DFT results

[PBEsol] Sc6CuTe2 [P-62m], I substituting for Te, 1 in 6: density of states N(E) averaged over approximately E_F ± 0.4 eV = 1.073 states/eV per atom
[PBEsol] IrCu₂Al₉ [P4/mmm, No. 123], neutral aluminum vacancy defect (Vac_Al) (site 3 of 4), 48-atom cell: density of states N(E) averaged over approximately E_F ± 0.4 eV = 0.348 states/eV per atom
[HSE06] LaYSbO₂ [I4mm, No. 107]: density of states N(E) averaged over approximately E_F ± 0.4 eV = 0.133 states/eV per atom
[LDA] TiB₂ [P3̄m1, No. 164], zirconium incorporated on the titanium sublattice (Zr_Ti), 1 in 18: density of states N(E) averaged over approximately E_F ± 0.4 eV = 0.138 states/eV per atom
[MVS] Y₄SiPTe₂ [P2/m, No. 10], neutral interstitial carbon (Cᵢ), 32-atom cell: density of states N(E) averaged over approximately E_F ± 0.4 eV = 0.276 states/eV per atom
[r2SCAN+SOC] CuIn₂Bi₂ [C2/c, No. 15]: density of states N(E) averaged over approximately E_F ± 0.4 eV = 0.379 states/eV per atom
[PBEsol] ordered Zr₀.₇₅Ti₀.₂₅As [P3m1, No. 156], neutral arsenic vacancy defect (Vac_As) (site 2 of 4), 32-atom cell: density of states N(E) averaged over approximately E_F ± 0.4 eV = 0.457 states/eV per atom
[HSE06+D3(BJ)] Ta2WMoS8 [P-6m2], Sb substituting for S (site 2 of 4), 3.12% Sb: density of states N(E) averaged over approximately E_F ± 0.4 eV = 0.319 states/eV per atom
[PBEsol] SrCuZn₃ [C2/c, No. 15], sodium incorporated on the strontium sublattice (Na_Sr), 1 in 6: density of states N(E) averaged over approximately E_F ± 0.4 eV = 0.478 states/eV per atom
[PBEsol] TaTi₂C₂Si [P3̄m1, No. 164]: density of states N(E) averaged over approximately E_F ± 0.4 eV = 0.273 states/eV per atom
[HISS] NbMoCo5Al [Amm2] (remark: doubtful: the cell isn't fully relaxed): density of states N(E) averaged over approximately E_F ± 0.4 eV = 0.456 states/eV per atom
[SCAN+rVV10] Zr₃TaSi₂ [Fmm2, No. 42]: density of states N(E) averaged over approximately E_F ± 0.4 eV = 0.439 states/eV per atom
[r2SCAN+SOC] BaScP2O8 [P-3m1], neutral Li interstitial, 36-atom cell: density of states N(E) averaged over approximately E_F ± 0.4 eV = 0.630 states/eV per atom
[HSE06] La₅SiTe₄ [I4/m, No. 87]: density of states N(E) averaged over approximately E_F ± 0.4 eV = 0.443 states/eV per atom
[rev-vdW-DF2] TiNbMo₂Al₁₂ [I4/mmm, No. 139], neutral interstitial nitrogen (Nᵢ), 32-atom cell: density of states N(E) averaged over approximately E_F ± 0.4 eV = 0.339 states/eV per atom
[r2SCAN+rVV10] Ti₃GaC [C2/m, No. 12], tantalum incorporated on the titanium sublattice (Ta_Ti) (next to 1 C), 1 in 18: density of states N(E) averaged over approximately E_F ± 0.4 eV = 0.659 states/eV per atom
[HSE12] Mg₄IrPtAl₂ [P6̄m2, No. 187], palladium incorporated on the platinum sublattice (Pd_Pt), 1 in 4: density of states N(E) averaged over approximately E_F ± 0.4 eV = 0.378 states/eV per atom
[r2SCAN+SOC] Y₃Ag₂Si₄ [C2/m, No. 12], neutral silver vacancy defect (Vac_Ag), 27-atom cell: density of states N(E) averaged over approximately E_F ± 0.4 eV = 0.342 states/eV per atom
[HSE06] YNi₃Si₂ [P6₃/mmc, No. 194], lanthanum incorporated on the yttrium sublattice (La_Y), 25% La: density of states N(E) averaged over approximately E_F ± 0.4 eV = 0.406 states/eV per atom
[r2SCAN] HfTi₄C₂N₃ [I4mm, No. 107]: density of states N(E) averaged over approximately E_F ± 0.4 eV = 0.311 states/eV per atom
[PBEsol] Zr3Fe2Cu2P4 [P-3m1], Hf substituting for Zr (next to 6 Cu and 6 P), 1 in 9: density of states N(E) averaged over approximately E_F ± 0.4 eV = 0.486 states/eV per atom
[PBEsol] Pt7Cu2 [P-31m]: density of states N(E) averaged over approximately E_F ± 0.4 eV = 1.099 states/eV per atom
[HSE06+D3(BJ)] W3ReS7Se [P3m1]: density of states N(E) averaged over approximately E_F ± 0.4 eV = 0.153 states/eV per atom
[HSE06] LaRh₂CoGa₄ [R3̄m, No. 166], neutral antisite gallium on the lanthanum sublattice (Ga_La), 32-atom cell: density of states N(E) averaged over approximately E_F ± 0.4 eV = 0.367 states/eV per atom
[MS-PBEl] PbPdO₂ [Imma, No. 74] (remark: doubtful: the average over energy may be far from the value at the Fermi level itself, and can even change the other way): density of states N(E) averaged over approximately E_F ± 0.4 eV = 0.060 states/eV per atom
[r2SCAN] CoCrFeO₄ [Imma, No. 74], neutral oxygen interstitial (Oᵢ), 28-atom cell (remark: not the ground state): density of states N(E) averaged over approximately E_F ± 0.4 eV = 0.209 states/eV per atom, spin polarisation of the electronic states near the Fermi level = -42.61 %, total spin magnetic moment of the cell = 44 Bohr magnetons, maximum site-projected spin moment = 3.847 Bohr magnetons
[HSE06] VNi6In [P4/mmm], neutral N interstitial, 32-atom cell: density of states N(E) averaged over approximately E_F ± 0.4 eV = 0.380 states/eV per atom
[r2SCAN] Y8P3S4 [C2/m], neutral S vacancy (site 3 of 3), 30-atom cell: density of states N(E) averaged over approximately E_F ± 0.4 eV = 0.402 states/eV per atom
[PBEsol] Mg₆In₂N [Fm3̄m, No. 225]: density of states N(E) averaged over approximately E_F ± 0.4 eV = 0.402 states/eV per atom
[HSE06] Zr₂Ta₂WC₅ [C2/m, No. 12]: density of states N(E) averaged over approximately E_F ± 0.4 eV = 0.265 states/eV per atom
[r2SCAN+rVV10] Mg₁₅Co [P6̄m2, No. 187], zinc incorporated on the magnesium sublattice (Zn_Mg) (site 5 of 5), 1 in 45 (remark: doubtful): density of states N(E) averaged over approximately E_F ± 0.4 eV = 0.347 states/eV per atom, total spin magnetic moment of the cell = 5.422 Bohr magnetons
[HSE06] Ca₂Zn₂In [P4/mbm, No. 127]: density of states N(E) averaged over approximately E_F ± 0.4 eV = 0.480 states/eV per atom